crystal  space group  system  theory  remark  largest spin moment on one atom [μB]
YZnPS  -  neutral P on the S site (PS) in a sheet, supercell size: 32 atoms  GAM  doubtful: differences from other cells or methods may come from unequal k-meshes, smearings or other settings  0.292
CuBC4N4  P-43m  In substituting for Cu, 1 in 4  TPSS  doubtful: the result may have an error that comes from the set-up or the analysis  0.129
PbRuTeO6(11-20) slab  P312  5.3 Å thick layer  r2SCAN  -  0.000
Cs2MoF5  P4/mmm  -  Hartree-Fock  -  2.723
niobium iron cobalt silicide Nb16FeCo15Si16  I-43m  -  GAM  doubtful  0.169
cobalt osmium fluoride CoOsF6  R-3  -  r2SCAN+rVV10  -  2.709
Ca2VO4  Pbam  (010) surface, 4.6 Å film  HSEsol  -  0.866
europium ruthenium hydride Eu2RuH6  Fm-3m  (110)-oriented surface, 10.4 Å thick layer  HSE06  -  6.858